Simulation summary

- AuCaO2 (C2/m, No. 12): r²SCAN electron effective mass at 7° from [101] 0.27 m0, electron effective mass me* along the b direction 0.42 m0, electron effective mass at 30° from [10−1] 1.7 m0